Formula & Space group & System & Theory & Remark & Result \\
\hline
KLaSiS4 & P21/m & Cl substituting for S (site 3 of 3), 12.5% Cl & r2SCAN & - & computed maximum bandgap in the neighbourhood of the Fermi energy 1.175 eV; computed gap between the highest occupied and lowest unoccupied levels 0.815 eV \\
GaAlO3 & R3c & - & r2SCAN & doubtful: it includes the strain energy of another functional's geometry & E_form -2.73 eV/atom \\
Cu2SSe & P3m1 & neutral sulfur vacancy (site 1 of 3), supercell of 36 atoms & PBE & - & mean radial displacement of the defect's first coordination shell (positive outward) 0.465 Å; maximum host-atom displacement Δr_max 0.708 Å \\
WMoN2 & P-3m1 & (10-10) surface, 7.3 Å film & LDA & - & density of electronic states g(E) within roughly 0.2 eV on either side of the Fermi level 0.400 states/eV per atom \\
In4Se3S & C2/m & sheet, layer number N = 1 & HSE06@PBE & - & computed energy gap 2.38 eV \\
Al5PAs4 & R3m & (11-20) surface, 4.0 Å film & MS2 & doubtful: it includes the strain energy of another functional's geometry & surface energy σ 0.74 J m⁻² \\
In9Co2K & P6/mmm & neutral indium vacancy (2-fold site), supercell of 24 atoms & PBE & - & density of electronic states g(E) within roughly 0.4 eV on either side of the Fermi level 0.566 states/eV per atom \\
GaTeCl & Pnnm & sheet, number of layers: 2 & PBE+D3(BJ) & - & directionally averaged hole effective mass (harmonic mean) 0.282 m_e \\
AlInSb2 & P3m1 & (11-20) slab, 4.5 Å thick & PBEsol & - & valence band maximum below the vacuum level 5.21 eV \\
SrHfZn4Sb4 & P2/m & - & LAK & - & density of electronic states g(E) within roughly 0.4 eV on either side of the Fermi level 0.318 states/eV per atom \\
SnGe5 & C2/m & (110) slab, 7.9-Å-thick slab passivated with hydrogen & LAK & - & valence band maximum below the vacuum level 5.03 eV \\
HfTaSi4 & Pmma & - & LDA & - & V/N 15.0 Å³/atom \\
AlIn2PAs2 & P3m1 & lead atom occupying an indium lattice site (next to 1 As and 3 P), 1 out of 8 & PET-OMat-S (machine-learned potential) & - & energy of substitution 1.17 eV \\
MoLiC2 & R-3m & - & PET-OMAD-S (machine-learned potential) & - & V/N 10.1 Å³/atom \\
Ba2LaCu3O7 & Pmmm & N substituting for O (site 2 of 4), 7.14% N & PBEsol & - & density of electronic states g(E) within roughly 0.4 eV on either side of the Fermi level 0.377 states/eV per atom \\
O1-CoO2 & P-3m1 & sheet, 2 layers & LDA & - & density of electronic states g(E) within roughly 0.2 eV on either side of the Fermi level 0.839 states/eV per atom; near-E_F spin polarization -53.99 %; maximum local spin moment 0.613 μ_B \\